First-principles data

copper (space group Fm$\bar{3}$m), non-close-packed step running along [11$\bar{2}$] on the (111) surface, unreconstructed, one layer high, from the vicinal (243) surface with terraces 7.6 Å wide by LDA on rescaled PBEsol geometries (remark: the same calculation in r2SCAN+rVV10 missed its lab check) → step formation energy per period 660 meV, step formation energy per length 152.8 meV/Å
titanium nitride (space group Fm$\bar{3}$m), open step edge running parallel to [11$\bar{2}$] on N-terminated (111) terraces, unreconstructed, one layer high, from the vicinal (375) surface with terraces 7.4 Å wide, second lowest-energy edge termination in PBEsol at midway chemical potentials, whose least coordinated atom is N with 2 neighbours, stoichiometric by LDA on rescaled PBEsol geometries (remark: the same calculation in r2SCAN+rVV10 missed its lab check; may include a rearrangement that the flat terrace's cell can't make; the unreconstructed terrace may be unstable against steps) → step formation energy per period 1018 meV, step formation energy per length 198.8 meV/Å